Simulation summary

C₁₂H₂₈Cl₂CuN₄O₁₀ (P1̄, no. 2); r2SCAN+rVV10; copper site moment: 0.59 Bohr magnetons
Rb₃Ce₃YS₈ (R3̄m, no. 166); r2SCAN+rVV10; cerium site moment: 0.71 Bohr magnetons
MnFe₂ (Cmcm, no. 63); r2SCAN; manganese site moment: 3.61 Bohr magnetons
PuBr₂ (P6₃mc, no. 186); r2SCAN+rVV10; plutonium site moment: 5.24 Bohr magnetons
K2InPuCl6 (P21/c); r2SCAN+U; plutonium site moment: 4.72 Bohr magnetons
MnFeNiSn (F4̄3m, no. 216); r2SCAN; manganese site moment: 3.55 Bohr magnetons
RbLiPuS₃ (P2₁/m, no. 11); r2SCAN+rVV10; plutonium site moment: 3.99 Bohr magnetons
Ag₃VCl₇ (Cm, no. 8); r2SCAN+U+rVV10; vanadium site moment: 1.16 Bohr magnetons
BaYbAsCl (R3m, no. 160); r2SCAN+rVV10; ytterbium site moment: 0.07 Bohr magnetons
CoPt₁₂In₃ (P4/mmm, no. 123); r2SCAN; cobalt site moment: 2.37 Bohr magnetons
TiNi₄As₂ (P4₂/mnm, no. 136); r2SCAN; titanium site moment: 0.36 Bohr magnetons; nickel site moment: 0.10 Bohr magnetons
FrEuF₃ (Pm3̄m, no. 221); r2SCAN; europium site moment: 6.72 Bohr magnetons
SrFe₃Si₂ (P6₃/mmc, no. 194); r2SCAN; strontium site moment: -0.05 Bohr magnetons; silicon site moment: -0.06 Bohr magnetons
CoNi7 (P-6m2); r2SCAN; cobalt site moment: 2.07 Bohr magnetons
LiAgIrF6 (C2/c); r2SCAN; silver site moment: 0.06 Bohr magnetons; iridium site moment: 0.47 Bohr magnetons
EuZn₁₃ (Fm3̄c, no. 226); r2SCAN; europium site moment: 6.89 Bohr magnetons
UNI (P4/nmm, no. 129); r2SCAN+rVV10; uranium site moment: 1.61 Bohr magnetons; nitrogen site moment: -0.13 Bohr magnetons
BaCa₂Ga₂ (C2/m, no. 12); r2SCAN; calcium site moment: 0.05 Bohr magnetons
NaEu(CO3)2 (Pmc21); r2SCAN; europium site moment: 6.11 Bohr magnetons
Tl₃MnAl₂Te₆ (C2/m, no. 12); r2SCAN+rVV10; manganese site moment: 4.26 Bohr magnetons
Na₅Co₃F₁₂ (P6̄2m, no. 189); r2SCAN+U; cobalt site moment: 2.81 Bohr magnetons
CsRbPuBr₆ (P3̄1c, no. 163); r2SCAN+rVV10; plutonium site moment: 4.00 Bohr magnetons; bromine site moment: -0.03 Bohr magnetons
TlNp₂F₈ (C2/m, no. 12); r2SCAN; neptunium site moment: 3.06 Bohr magnetons
RbCoVF₆ (C2/c, no. 15); r2SCAN+U; cobalt site moment: 2.63 Bohr magnetons; vanadium site moment: -1.52 Bohr magnetons
Ba₂Mg₃Ga₂ (C2/m, no. 12); r2SCAN; barium site moment: 0.04 Bohr magnetons
Na₅FeF₈ (Cmmm, no. 65); r2SCAN+U; iron site moment: 4.08 Bohr magnetons
Ca3ScTe4 (Cmmm); r2SCAN+rVV10; scandium site moment: 0.15 Bohr magnetons
Sc₄BiSb₂ (I4̄2d, no. 122); r2SCAN; scandium site moment: 0.49 Bohr magnetons; bismuth site moment: -0.05 Bohr magnetons; antimony site moment: -0.06 Bohr magnetons
HfCrSi (P6̄2m, no. 189); r2SCAN; hafnium site moment: -0.23 Bohr magnetons; chromium site moment: 2.14 Bohr magnetons
Ce₂PuN₂Se₂ (C2/m, no. 12); r2SCAN; cerium site moment: 0.80 Bohr magnetons; plutonium site moment: 3.74 Bohr magnetons; nitrogen site moment: -0.14 Bohr magnetons; selenium site moment: -0.05 Bohr magnetons
C₁₄H₂₀MnN₂O₁₄ (P1̄, no. 2); r2SCAN+U+rVV10; manganese site moment: 4.29 Bohr magnetons
Rb₆ZnCoO₅ (Cm, no. 8); r2SCAN+U; cobalt site moment: 2.36 Bohr magnetons